formula; space group; theory; result
Li2SrPbBr6; R3; r²SCAN+rVV10; "average partial charge on lithium by Bader partitioning 0.91 e; average partial charge on strontium by Bader partitioning 1.60 e; average partial charge on lead by Bader partitioning 1.23 e; average partial charge on bromine by Bader partitioning -0.78 e"
Hf4AlC2Bi; P-6m2; DFT (r2SCAN); "average partial charge on hafnium by Bader partitioning 1.59 e; average partial charge on aluminum by Bader partitioning -0.90 e; average partial charge on carbon by Bader partitioning -2.28 e; average partial charge on bismuth by Bader partitioning -0.91 e"